Computed values

With Boltzmann equation in PET-MAD, on a structure that the potential relaxed and DFT didn't, we obtain for LiTiHAs<sub>2</sub>O<sub>8</sub> (No. 7) (temperature: 300) a mean phonon thermal conductivity κ<sub>ph</sub> at 300 K from the Peierls-Boltzmann equation with a learned interatomic potential of 1.91 W/m-K, a lattice contribution to the thermal conductivity at 300 K, maximum over all directions (Boltzmann transport, machine-learnt potential) of 2.21 W/m-K, a lowest principal lattice thermal conductivity (LTC) at 300 K from a phonon BTE calculation with a machine learning potential (MLP) of 1.70 W/m-K, a κ<sub>L</sub>,max/κ<sub>L</sub>,min at 300 K (MLIP, BTE) of 1.30, an isotropic average of κ<sub>l</sub> at 300 K in the absence of isotopic disorder (MLFF-based Boltzmann transport calculation) of 1.92 W/m-K and a MLIP-BTE average phonon linewidth normalized by frequency at 300 K of 4.60 %.

Calculations on the (110) surface of GaSb2Te (P4/mmm) with r2SCAN+rVV10 yield an electron work function of 4.51 eV.

Calculations on Ba3Sn5 (Cmcm) with linear response in r2SCAN yield an electron-phonon coupling constant λ (r2SCAN) of 0.50.

Calculations on GeV<sub>4</sub>Se<sub>8</sub> (No. 119) with DFT-r2SCAN yield a net magnetization of 0.59 μB/atom.

With DFT-HSE06, we obtain for Al<sub>4</sub>GdNd<sub>3</sub>O<sub>12</sub> (No. 6) a Λ at κ<sub>cum</sub>/κ<sub>L</sub> = 0.5 (HSE06 phonon BTE, 300 K) of 42.6 nm, a fractional four-phonon scattering rate Γ<sub>4</sub>/Γ<sub>tot</sub> of heat-carrying phonons at 300 K from the HSE06 Boltzmann transport equation (BTE) of 5.9 % and a relative increase in HSE06 κ<sub>ph</sub> at T = 300 K with all elements monoisotopic of 0.43 %.

Measurements on NaCl (Fm-3m) find a band gap of 8.9 eV. With G0W0 with the Bethe-Salpeter equation (from r2SCAN), we obtain for NaCl (common salt) a computed E<sub>g</sub>^opt (G0W0+BSE) of 7.55 eV, an energy of the lowest-lying direct excitonic state at the G₀W₀+BSE level of 7.55 eV and a computed exciton binding energy included in the optical gap of 0.98 eV.

With DFT-r2SCAN, we obtain for Fe<sub>3</sub>B<sub>4</sub> (No. 71) a ρ of 6.47 g/cm3, a formation energy ΔE<sub>cp</sub> relative to the most competing phases of 71 meV/atom, a cohesive energy of 5.68 eV/atom and a Fermi-level density of states of 0.26 per eV per atom.

Experiment gives Ti2ZrCaO7 (zirconolite, C2/c) a formation enthalpy of -3713.8 kJ/mol (298.15 K, oxide melt solution calorimetry). With r2SCAN+rVV10, we obtain for Ti<sub>2</sub>ZrCaO<sub>7</sub> (No. 2) an E<sub>f</sub> of -3.56 eV/atom.

With DFT-HSE06, we obtain for FeAs4 (C2221) a computed direct gap E<sub>g</sub>^dir of 1.60 eV.

With DFT-r2SCAN, we obtain for CdMg<sub>2</sub>O<sub>3</sub> (No. 164) a r2SCAN phonon thermal conductivity in the a direction at 300 K from Boltzmann transport theory of 11.66 W/m-K, a b-axis κ<sub>l</sub> at T = 300 K obtained by solving the BTE with the r²SCAN functional of 11.66 W/m-K, a lattice thermal conductivity along [001] at 300 K obtained by solving the BTE with r2SCAN force constants of 7.99 W/m-K, a phonon mean-free-path at a normalised accumulated thermal conductivity of 0.5 at 300 K (Peierls–Boltzmann equation, r²SCAN) of 14.9 nm, a direction-averaged phonon thermal conductivity of the isotopically pure crystal at 300 K from the Boltzmann transport equation with r2SCAN of 10.79 W/m-K and a 4ph scattering rate Γ<sub>4ph</sub> normalised by the total rate for heat-carrying modes at 300 K (BTE with r2SCAN force constants) of 7.1 %.

Calculations on InZnAsS (No. 160) with perturbation theory (r2SCAN) yield an electronic contribution to the dielectric constant as entered in AMSET of 8.4.

Calculations on Ho<sub>3</sub>N<sub>2</sub>Se (No. 194) with DFT-r2SCAN yield a λ × mean-squared phonon energy from r2SCAN (SOC correction included, if any) of 274 meV² and an α²F-weighted log-average phonon energy from r2SCAN, including any correction for SOC of 24.4 meV.